Calculated properties

Hf2Ti2CN3 (P4/mmm), neutral Hf-on-Ti antisite, 32-atom cell, from the pure elements by PBEsol => defect formation energy -0.18 eV
CaNiSi2 (Cmcm) by LDA => calculated E_g 0.00 eV